Cd1 Mn3 O4 (space group Pmmm, #47); MVS (remark: not the ground state); density of electronic states g(E) within roughly 0.2 eV on either side of the Fermi level 0.120 states/eV per atom; degree of spin polarisation around EF 100 %; largest local spin magnetic moment μ_spin 4.577 μ_B
MnCoAl2 (space group P4/mmm); LDA; density of electronic states g(E) within roughly 0.2 eV on either side of the Fermi level 0.686 states/eV per atom; average Fermi velocity 3.131 10⁵ m/s; degree of spin polarisation around EF -57.39 %; largest local spin magnetic moment μ_spin 1.444 μ_B
In1 N5 Sc2 Y2 (space group C2, #5); HSE06; median photon energy hν for optical transitions 6.357 eV
Mo₂GaC MAX phase (space group P6₃/mmc, #194), +0.75% strain applied along the [11-20] axis; PET-MAD-S 1.6 (machine-learned potential); V/N 13.3 Å³ per atom